Crystal, Symmetry, System, Functional, Remark, Result
FeGa₆Ge₂, P-62m, -, HSE06, -, wavenumber of the lowest-lying optical phonon at the Brillouin zone centre (negative if imaginary) 54.12 1/cm
Li2PbF6, R3, -, PBEsol+D3, -, wavenumber of the lowest-lying optical phonon at the Brillouin zone centre (negative if imaginary) 126.2 1/cm
UCo₂Si₂, Fmmm, -, PBEsol, -, cell length a 5.418 angstrom; b-axis lattice constant 5.423 angstrom; length of lattice vector c 9.481 angstrom; ρ 9.824 g/cm³; mean nearest-neighbour (NN) spacing 2.399 angstrom; shortest center-to-vertex distance in the Si coordination polyhedron 2.261 angstrom
TaTiCo₃Cu, R3m, +2.4% [0001] uniaxial strain, MACE-MPA-0 (machine-learned potential), -, E_strain 5.080 meV atom⁻¹; stress along the uniaxial loading direction (positive for tension) 5.323 GPa
PdNi2AsTe, P21/m, -, HSE06, doubtful: it includes the strain energy of another functional's geometry, E_f -0.36 eV/atom
TiPtGe2, Pmc21, -1.5% uniaxial strain along [010], PET-OMat-S (machine-learned potential), doubtful: it relaxed to a cell whose proportions differ from the given one's by over 8%, E_strain 0.974 meV atom⁻¹; stress along the uniaxial loading direction (positive for tension) -1.100 GPa
K₂LiSb, Cmcm, -, HSE06, -, E_f -0.55 eV/atom
Nb₆C₅N, P-31m, -, PBEsol, -, wavenumber of the lowest-lying optical phonon at the Brillouin zone centre (negative if imaginary) 183.2 1/cm
CaYSeS, P4mm, -, SevenNet-0 (machine-learned potential), -, modulus of rigidity (Hill average) 31.13 GPa; polycrystalline Young's modulus (Hill) 80.69 GPa; elastic stiffness c11 104.5 GPa; elastic stiffness c12 65.38 GPa; elastic stiffness c13 29.23 GPa; elastic stiffness c33 137.2 GPa
Ti₃Au₃Zn₃Al₂Ga, P-1, P-1 atomic arrangement with 56% mixed pairs, PET-OMAD-S (machine-learned potential), -, E_f -0.40 eV/atom
Re7Fe, Fm-3m, -, MS-PBEl, -, net spin moment 0.17 μB/atom
BaLuP₂O₈, P-3m1, -, PBEsol, -, E_f -2.73 eV/atom
Cu₄Hg₂SnGeTe₈, Amm2, -, r2SCAN, doubtful: it includes the strain energy of another functional's geometry, E_f -0.17 eV/atom
Cs2RbKCd4P4, C2/m, -2% biaxial strain in the (010) plane, PBEsol, -, mean atomic volume 29.1 Å^3/atom
PbCd₃S₄, Pm, "+2.25% biaxial strain parallel to (001), zero out-of-plane strain", r2SCAN, -, electron effective mass m* 0.30 m0
FePdSe4, C2/m, spins up-up-down, LDA, -, highest spin magnetic moment among all atomic sites 1.211 μB